Simulation summary

AgIn2SbTe2 (Cmc2_1, #36), Sb_Te center, growth conditions giving the lowest defect formation energy
functional: r2SCAN+rVV10 with HSE06 band edges
energy of formation for net charge 0 with the electron chemical potential at the VBM: 0.30 eV
energy of formation for net charge -1 with the electron chemical potential at the VBM: 0.36 eV

Lu(OH)2Cl (P2_1/m, #11)
functional: r2SCAN+rVV10
bulk interlayer spacing: 6.30 Å
minimum interlayer atom–atom distance: 2.45 Å

karrooite (magnesium dititanate) (Cmcm, #63), Mg_i center
functional: r2SCAN with HSE06 band edges
remark: further charges may be stable
(2+/+) level relative to the valence band maximum: 3.99 eV
(2+/+) level's depth below the conduction band minimum: 0.49 eV

cadmium zinc selenide Cd2ZnSe3 (Imm2, #44), Sm_Cd center
functional: HSE
remark: 4f levels left out
(+/0) level relative to the valence band maximum: 1.69 eV
(+/0) level's depth below the conduction band minimum: 0.02 eV

SrGa2As2O7 (R32), interstitial H, in the growth that favours it most
functional: r2SCAN with HSE06 band edges
remark: The perfect crystal gains by a distortion that a defect or a carrier set off in another calculation, so it is probably unstable at 0 K, and these numbers are for the undistorted form
energy of formation for net charge +1 with the electron chemical potential at the VBM: -1.52 eV
energy of formation for net charge -1 with the electron chemical potential at the VBM: 5.06 eV

hexagonal lanthanum oxide (P-3m1, #164), Ge_La-Ge_La
functional: PBE0
remark: the host may rearrange around Ge_La–Ge_La(+3)
(3+/2+) level relative to the valence band maximum: 1.05 eV

SiS2 (silicon disulfide) (P2_1/c, #14), P_S center, 4e site (0.25, 0.14, 0.49)
functional: r2SCAN+rVV10 with HSE06 band edges
unpaired-spin count for q = +1: 0.00
unpaired-spin count for q = 0: 1
unpaired-spin count for q = -1: 0.00

barium iron platinum oxide Ba3Fe2PtO9 (C2/m, #12), (001)-oriented surface, Ba3O3-terminated, with Fe2PtO6 beneath
functional: r²SCAN
E_vac − EF: 2.48 eV

potassium samarium sulfide KSmS2 (R-3m, #166), (0001)-oriented surface, terminated by half a layer of K, with S beneath, from the bulk band edges
functional: r2SCAN+rVV10
remark: 4f levels left out
E_vac − E_VBM: 2.33 eV

zinc-blende InP (F-43m), Se on P's site next to a vacancy of In
functional: r²SCAN
remark: Se_P–v_In can rearrange into a lower defect
lowest energy found at a separation of 4.9 Å relative to the nearest-neighbor pair (charge state -2): 0.63 eV

MnAlGe (manganese aluminum germanide) (Pnma, #62), (001)-oriented surface, Al-terminated, with Ge beneath
functional: r²SCAN
surface energy σ: 1.06 J m-2

cadmium zinc selenide Cd4ZnSe5 (R3m, #160), Se_Cd center, 3a position (0, 0, 0.4), optimal growth conditions for forming this defect
functional: r2SCAN+rVV10 with HSE06 band edges
energy of formation for net charge +2 with the electron chemical potential at the VBM: 0.90 eV
energy of formation for net charge +1 with the electron chemical potential at the VBM: 1.03 eV
energy of formation for net charge 0 with the electron chemical potential at the VBM: 1.48 eV
energy of formation for net charge -1 with the electron chemical potential at the VBM: 2.78 eV
energy of formation for net charge -2 with the electron chemical potential at the VBM: 4.17 eV